{"formula": "free-standing ZrO₂ slab (parent phase: polar orthorhombic Pca21, orientation: (010), cation layers: 6)", "case": "bulk P along [001], HCl surface density of 1 per 27 Å² on each of the two faces", "xc": "r2SCAN+rVV10", "remark": "not checked against measurements", "mean cation Bader charge in cation layer 1 (counted from the surface, mean of both faces) [e]": 2.63, "mean cation Bader charge in cation layer 2 (counted from the surface, mean of both faces) [e]": 2.68, "mean cation Bader charge in cation layer 3 (counted from the surface, mean of both faces) [e]": 2.68}
{"formula": "free-standing Hf₀.₅Zr₀.₅O₂ slab (parent phase: polar orthorhombic Pca21, orientation: (111), cation layers: 5)", "case": "polar axis c, Hf and Zr in alternate planes, in-plane lattice relaxed, with areas as cut, with 1 × (OH⁻ added on the positive face and H⁺ added on the negative face) per 45 Å² cell", "xc": "r2SCAN+rVV10", "remark": "not checked against measurements", "mean cation Bader charge in cation layer 1 (counted from the polarization's positive face) [e]": 2.65, "mean cation Bader charge in cation layer 2 (counted from the polarization's positive face) [e]": 2.67, "mean cation Bader charge in cation layer 3 (counted from the polarization's positive face) [e]": 2.67, "mean cation Bader charge in cation layer 4 (counted from the polarization's positive face) [e]": 2.67, "mean cation Bader charge in cation layer 5 (counted from the polarization's positive face) [e]": 2.64}